Simulation summary

crystal	system	method	remark	work function Φ [eV]
MoReS4	free-standing 2D crystal	DFT (PBE)	-	4.47
TaWS3Se	free-standing 2D crystal, uniaxial strain εyy = -2%, y in-plane and ⊥ shortest lattice vector	DFT (PBE)	doubtful	5.61
ZrTiAs2Br2	sheet	DFT-LDA	-	5.12
HfPtS2Te2	free-standing 2D crystal	optB86b-vdW	doubtful	4.62